Calculated properties

* MgBeGe2P3Sb (P1): revPBE0 theoretical E_gap 2.00 eV
* Ni6Au2Sn7Pb5 (Pm, monoclinic): PET-OMat-S (machine-learned potential) compression modulus 71 GPa
* ZrSnSSe3 (Pm, monoclinic), isolated sheet, 2-layer-thick film: rev-vdW-DF2 (remark: doubtful: differences from other cells or methods may come from unequal k-meshes, smearings or other settings) cleavage energy Ecl 0.33 J/m^2
* Sc2BiTe (R-3m, rhombohedral): r2SCAN meta-GGA lattice parameter a 4.213 Å, lattice parameter c 20.63 Å
* VSe2 (P-6m2, hexagonal), isolated sheet, 4-layer-thick film: optB88-vdW total magnetic moment per atom 0.29 μB per atom
* Zr2In (Cmcm, orthorhombic): r2SCAN meta-GGA elastic-constant Debye temperature TD 311.9 K
* TiSnTe4 (I-4, tetragonal), Sb_{Sn} center, sublattice concentration 1/5: HSE06 hybrid DFT substitution energy E_sub 0.84 eV
* HfZrAuAg (P4mm, tetragonal), (110) face, t_film = 7.3 Å: SCAN+rVV10 (remark: doubtful: it includes the strain energy of another functional's geometry) specific surface energy 1.83 J/m^2
* Sn6CGe5 (P1, triclinic): HISS electronic DOS in a window of about ±0.4 eV centered on the Fermi energy 0.114 states/eV per atom
* LaAuAsH (P3m1, trigonal): DFT (PBEsol) lattice parameter a 4.337 Å, lattice parameter c 4.434 Å, ρ_calc 9.465 g/cc, average nearest-neighbor distance ⟨dNN⟩ 2.165 Å, smallest interatomic separation 1.781 Å
* Au8Ag (I4/mmm), (110) surface, 6.1 Å film: DFT-LDA electron work function 5.12 eV
* Mg5Pt3 (I4/mcm, tetragonal): DFT (PBEsol) (remark: without LO-TO splitting) highest Γ-point phonon frequency 442 cm-1